First-principles data

* reaction Ru(cymene)(chd)* → Ru(cyclo[C(C(CH3)2)CHCHC(CH3)CHCH])(chd)* + H* on Ru(0001) precovered with 7.5 O per nm², 1.59 nm² cell, chd: 1,3-cyclohexadiene, cymene: p-cymene: optB88-vdW//rev-vdW-DF2 (remark: the same calculation in rev-vdW-DF2 missed its lab check on clean surfaces' barriers; any barrier to entering the layer is left out) energy of the transition state relative to the gas-phase reactant -0.80 eV
* amorphous ternary oxide containing gallium and zinc in a mole ratio of 5 to 1, O atom (of a hydroxyl; neighbours Ga at 1.84 Å (which has 4 O), Zn at 2.08 Å (4 O); H at 0.981 Å; 0.98 Å from the defect) at interstitial H (charge +1; as a hydroxyl; nearest metals Ga at 2.4 Å, Zn at 2.5 Å, Ga at 3.0 Å, Ga at 3.1 Å and Ga at 3.2 Å), broadening of 1 eV, energy axis shifted so the ZnO peak matches experiment: LAK with a full core hole on r2SCAN geometries (remark: not checked against measurements; a learned potential made the glass) peak cross-section of the O K-edge absorption (1st of 2 peaks) 1.45 Mb, peak cross-section of the O K-edge absorption (2nd of 2 peaks) 0.55 Mb
* the reaction ZrCpCl3* + SiI3* → ZrCpCl2* + SiClI3* on Si-terminated ZrSi2(021) (axes c < a < b): harmonic transition-state theory on r2SCAN+rVV10//rev-vdW-DF2 (remark: the same calculation in rev-vdW-DF2 missed its lab check on barriers; the saddle has no imaginary mode on a rigid slab; close to its periodic image, so may depend on the cell's size; a lower path, on which other bonds change too, may exist) log10 of the forward rate constant in s⁻¹ (200 °C, per site at unit coverages) -0.2, log10 of the forward rate constant in s⁻¹ (300 °C, per site at unit coverages) 1.9, log10 of the forward rate constant in s⁻¹ (400 °C, per site at unit coverages) 3.3, log10 of the backward rate constant in s⁻¹ (300 °C, per site at unit coverages) 8.1
* previously adsorbate-free (110) face of rutile-structure GeO2 in which 2 bromine atoms take the place of each of 3.7 oxygen atoms per nm², surface unit cell of 1.07 nm²: r2SCAN+rVV10 (remark: a rebuilt layer, which a real surface needn't reach; from a provisional projection; sensitive to the slab's thickness; this coverage is unstable against its neighbours, or a lower structure was missed) mean Br-Ge ICOHP (added Br bonded to 1 Ge) -5.96 eV, mean Br-Ge bond order ICOBI (added Br bonded to 1 Ge) 0.86
* initially bare W(110), then modified (added H: 1.2 per nm²), recoil ejection of WH from the surface, kick along the outward normal to the group WH as a whole with ligands that it shared with its neighbours, which has 10 W-W and 2 H-W bonds to the surface and whose W lies 1.10 Å below the highest atom, 0.85 nm² cell at 0 K, one trajectory after a recoil of 10.74 eV: r2SCAN molecular dynamics angle of its flight from the normal (as the W comes clear) 19 degrees, kinetic energy of its lateral motion (as the W comes clear) 0.03 eV, kinetic energy of the slab (as the W comes clear) 0.41 eV, largest displacement in the slab (as the W comes clear) 0.67 Å
* GaN (gallium mononitride), vacancy–Ca defect pair (Vac_Ga–Ca_Ga), total magnetic moment 0 μB for q = 0 and 1 μB for q = -1: HSE06 (remark: such values missed their lab check) relaxation energy (charge 0, from the geometry of charge -1) 0.98 eV, Huang Rhys factor (charge 0, from the geometry of charge -1) 22, effective phonon energy (charge 0, along the 0/-1 configuration coordinate) 40 meV, relaxation energy (charge -1, from the geometry of charge 0) 1.00 eV, Huang Rhys factor (charge -1, from the geometry of charge 0) 24, effective phonon energy (charge -1, along the 0/-1 configuration coordinate) 38 meV
* C on Ga's site with added H near the interface of Al2O3 on GaN(0001), 1.3 Å into the GaN from interface 1, the Ga face, (0001), of GaN against Al2O3: HSE06 (remark: one site in one model; one charge is only metastable; this method missed its lab check) transition level above valence band of GaN (0/-1) 3.87 eV
* amorphous Ga-Zn oxide (Ga:Zn = 1:5), O vacancy holding two H (charge +2): r2SCAN (remark: not checked against measurements; a learned potential made the glass; with the core hole its sign may differ; some sites include a lasting rearrangement of the glass) scatter (1σ) of the initial-state O 1s binding-energy shift (among 7 sites, each averaged over the O other than a hydroxyl's within 4 Å of the defect, relative to the same atoms without it) 0.09 eV